DFT results

polar dissociation of an isolated LaHCl<sub>2</sub> molecule to LaCl<sub>2</sub>⁺ and H⁻ by electron impact | PBE0-D3(BJ)//ωB97X-D3(BJ) (remark: not checked against measurements) | thermodynamic energy threshold E<sub>thr</sub> at 0 K 8.13 eV
gaseous CuCl2⁻, singlet, anion of: copper dichloride | ωB97X-D3(BJ) | charge on the Cu atom from Hirshfeld population analysis (HPA) 0.11 e | Hirshfeld charge on each Cl atom -0.56 e
gallium zinc oxide (amorphous, 5 Ga per 1 Zn), O atom (bonded to 3 Ga; 3.20 Å from the defect) at an O vacancy (charge 0; the missing O was bonded to 2 Ga and 2 Zn; nearest metals Zn at 1.6 Å, Ga at 1.6 Å, Zn at 2.2 Å, Ga at 2.3 Å and Ga at 3.2 Å) | r2SCAN (remark: such values missed their lab check; a learned potential made the glass; the sign means little, as η is near 1) | ¹⁷O NMR quadrupolar coupling parameter C_Q 5.23 MHz | η<sub>Q</sub> 0.99
bixbyite yttrium oxide, vacancy-F pair (Va<sub>Y</sub>–F<sub>O</sub>), global-minimum configuration found for each charge state | r2SCAN (remark: not checked against measurements) | lowest eigenvalue of the elastic dipole tensor in charge state -2, with the Fermi level at the VBM (positive for lattice expansion) 5.2 eV | middle of the three eigenvalues of the elastic dipole P, charge state q = -2, Fermi level pinned at the VBM, P > 0 for expansion 7.2 eV | P<sub>1</sub> in the -2 charge state for E<sub>F</sub> = E<sub>v</sub> (elastic dipole principal values ordered P<sub>1</sub> ≥ P<sub>2</sub> ≥ P<sub>3</sub>, positive for dilatation of the crystal) 16.0 eV
Si-H bond cleavage in Si(GeH<sub>3</sub>)(OH)<sub>2</sub>-H (a cluster model of SiGe) by F⁻ in aqueous solution, 3 additional explicit water molecules, 1 M etchant, associative mechanism | r2SCAN-D4/SMD//B3LYP-D4 (remark: this method missed its lab check) | Gibbs free energy of the reactant complex relative to the separated reactants at 25 °C 6.4 kJ mol⁻¹ | ΔG of TS1 for Si-F bond formation at 25 °C with respect to the separate reactants 29.6 kJ mol⁻¹ | G(first intermediate, adduct) − G(separated reactants) at 25 °C 19.9 kJ mol⁻¹ | free energy of the second transition state (Si–H bond breaking) relative to the isolated reactants at 25 °C 52.9 kJ mol⁻¹ | second-intermediate free energy referenced to the free reactants (bond broken, entering group bonded to the centre, 25 °C) 37.1 kJ mol⁻¹ | Gibbs energy ΔG of transition state 3 (hydrogen transfer step) with respect to infinitely separated reactants at 25 °C 54.6 kJ mol⁻¹
an O vacancy in a stack of monoclinic HfO2(001) between Ti3AlC(001) electrodes, 4.9 Å from the electrode's outer plane at interface 1, in the monoclinic HfO2, at a site bonded to 3 Hf, 7.5×10¹³ per cm² | r2SCAN (remark: one site in one model; not checked against measurements) | ΔE<sub>f</sub> at the gate-electrode Fermi level, O<sub>2</sub> molecules as reference 6.76 eV | scavenging energy for moving this site's O to an interstitial site inside the electrode (negative = favourable) 2.59 eV | gettering energy of this site's O at pre-existing C vacancies in the electrode (negative = favorable) 1.13 eV | relocation energy of oxygen from this site to the nearest interface (negative if favorable) 1.17 eV
gas-phase dissociative ionization e⁻ + c-C6H12 → C6H11⁺ (SMILES [CH]1CCCCC1) + H + 2 e⁻, parent molecule: cyclohexane | CCSD(T)//ωB97X-D3(BJ) | thermodynamic energy threshold E<sub>thr</sub> at 0 K 11.31 eV
gaseous [Mg(SiH3)2]2 | PBE0-D3(BJ) | dipole moment μ 0.04 D | HOMO level -6.51 eV | computed ε<sub>LUMO</sub> − ε<sub>HOMO</sub> 4.55 eV | ZPVE 256.1 kJ mol⁻¹ | entropy at 298 K and standard pressure 519 J/(mol K) | harmonic wavenumber of the strongest infrared band 837 cm-1
wurtzite cadmium selenide, H interstitial defect (H<sub>i</sub>) | r2SCAN+rVV10 with HSE06 band edges (remark: spin-orbit coupling matters here, and is left out; a charge may not be stable) | (0/-1) level relative to the valence band maximum 1.58 eV | (0/-1) level's depth below the conduction band minimum 0.01 eV
clean amorphous InGaZnO<sub>4</sub> surface, Si atom (bonded to 4 O, and to O of the surface) of intact adsorbed Si(OEt)4, surface coverage 0.86 nm⁻² | r2SCAN ΔSCF on r2SCAN+rVV10 geometries (remark: its lab check passed, but had no case like this; one small patch, and a learned potential made the glass; at best metastable, as a reacted form is lower) | Si 2p3/2 BE (vs. E<sub>vac</sub> of the adsorbate-free surface, one-point calibration to experiment) 108.22 eV
Al-doped (10-13)[1-210] symmetric tilt GB in hcp Ru, solute at its minimum-energy site, area per solute 0.67 nm² | r2SCAN | nearest Ru neighbour distance from the Al solute 2.51 Å | Bader partial charge of the Al impurity atom 1.99 e | Voronoi volume of the Al solute 14.2 Å3
indium gallium oxide (amorphous, 3 In per 1 Ga), In atom (bonded to 6 O at 2.06 to 2.28 Å), quenched, defect-free, sample ID 2 | r2SCAN with semicore states (remark: such values missed their lab check, which had only other elements; a learned potential made the glass; the sign means little, as η is near 1) | ¹¹⁵In C_Q -243 MHz